{"formula": "Ti at the Σ7 (21-30)[0001] symmetric tilt grain boundary in hcp Ru", "case": "1.64 solute atoms per nm²", "xc": "GGA-PBEsol", "remark": "the same calculation in r2SCAN missed its lab check", "segregation energy at the most stable site, relative to the most stable site in bulk Ru (negative = bound) [eV]": -1.03}